First-principles data

DFT (r2SCAN) run on monoclinic (P21/c) HfO2 with Mg on 3.12% of the cation sites and Mo on 3.12% of the cation sites, stress-free, one quasi-random Hf30MgMoO64 cell (remark: not checked against measurements) finished: shortest edge of the pseudocubic cell = 5.106 Å, middle edge of the pseudocubic cell = 5.169 Å, longest edge of the pseudocubic cell = 5.291 Å